First-principles data

am-InGaZnO₄ with a surface OH concentration of 6.9 per nm², In atom (in C2H7InNO; bonded to O and N, and to 2 O of the surface) of the adsorbed product of the step O-In(NMe2)2* + H2O → O-In(NMe2)(OH)* + HNMe2 (earlier: In(NMe2)3 monomer binds at O-H and loses NMe2 as HNMe2), coverage 0.86 per nm² | HSE06 ΔSCF on r²SCAN+rVV10 geometries (remark: its lab check passed, but had no case like this; one small patch, and a learned potential made the glass; the surface is metastable, as it has a lower form; its calibration, in a metal, may not carry over; the product may have lower forms) | binding energy Eb of the indium 3d5/2 level with respect to the vacuum level of the surface without adsorbates (calibrated to one measured line) 450.02 eV